{"formula": "Zn3SSe2", "sg": "Cc", "case": "Cl substituting for S, 1 in 6", "xc": "DFT-r2SCAN", "a [angstrom]": 6.877, "lattice parameter b [angstrom]": 11.92, "c-axis lattice parameter [angstrom]": 6.864, "average distance from the impurity site to the 4 nearest atoms [angstrom]": 2.570, "change in cell volume per atom [%]": 2.192}
{"formula": "NiRhF6 (nickel rhodium fluoride)", "sg": "P312", "case": "neutral interstitial fluorine (F_i), 24-atom cell", "xc": "DFT-HSE06", "remark": "doubtful", "theoretical largest gap near EF [eV]": 1.960}
{"formula": "Sr3TaAl2O9 (strontium tantalum aluminum oxide)", "sg": "P-3m1", "case": "strontium-site barium (Ba_Sr) (site 2 of 2), 1 in 9", "xc": "r²SCAN+SOC", "remark": "doubtful: it includes the strain energy of another functional's geometry", "ΔE_sub [eV]": 0.6}
{"formula": "Al2GaTe3 (aluminum gallium telluride)", "sg": "C2/m", "xc": "PET-OMat-S (machine-learned potential)", "bulk modulus B0 [GPa]": 46}
{"formula": "Sc5Co4Cu intermetallic", "sg": "P4/mmm", "case": "(110) face, 4.3 Å film", "xc": "HISS", "mean density of states in a window of roughly ±0.2 eV centred on EF [states/eV per atom]": 0.574}
{"formula": "Ca3Ag8Ga intermetallic", "sg": "Cm", "case": "neutral silver vacancy (V_Ag) (site 2 of 4), 36-atom cell, from the pure elements", "xc": "DFT-r2SCAN", "ΔEf [eV]": 1.0}
{"formula": "Cs3CoH6", "sg": "Fm-3m", "case": "neutral Cs vacancy (6-fold site), 30-atom cell", "xc": "DFT (LDA)", "total spin magnetic moment of the cell [μ_B]": 1, "largest single-site spin moment (m_max) [μ_B]": 0.371}
{"formula": "TaNbRu3", "sg": "Cmcm", "xc": "DFT-r2SCAN", "average distance from Nb to its 8 nearest neighbors [angstrom]": 2.688}